First-principles data

With RPBE, we obtain for O diffusion along the coincidence interface of Cu(111) with N-terminated WC-type TaN(0001) (4:3 surface unit cells, twist angle 30°, in-plane strain in TaN of -0.6% and -0.6%) (remark: the same calculation in r2SCAN missed its lab check; an idealized interface) an activation energy including any defect formation (along [-101]) of 0.68 eV, an activation energy including any defect formation (along [1-21]) of 0.68 eV, an activation energy in the easiest direction minus the bulk's of 0.21 eV and an activation energy in the easiest direction minus the bulk's, plus the segregation energy of -0.14 eV.

With RPBE, we obtain for magnesium diffusing through bulk ruthenium (remark: the same calculation in r2SCAN missed its lab check) an activation energy including any defect formation of 4.54 eV.

With RPBE, we obtain for Al diffusion along the Σ7 (111) twist grain boundary in fcc Cu (remark: the same calculation in r2SCAN missed its lab check) an activation energy including any defect formation (along [3-2-1]) of 1.24 eV, an activation energy including any defect formation (along [14-5]) of 1.24 eV, an activation energy in the easiest direction minus the bulk's of -0.39 eV and an activation energy in the easiest direction minus the bulk's, plus the segregation energy of -0.44 eV.

With r2SCAN meta-GGA, we obtain for Co diffusion in bulk fcc Rh (remark: this method missed its lab check) an activation energy including any defect formation of 3.44 eV.

With RPBE, we obtain for N diffusion along the Σ7 (321)[-111] symmetric tilt grain boundary in bcc Mo (remark: the same calculation in r2SCAN missed its lab check) an activation energy including any defect formation (along [-111]) of 0.42 eV, an activation energy including any defect formation (along [1-45]) of 1.98 eV, an activation energy in the easiest direction minus the bulk's of -0.26 eV and an activation energy in the easiest direction minus the bulk's, plus the segregation energy of -1.86 eV.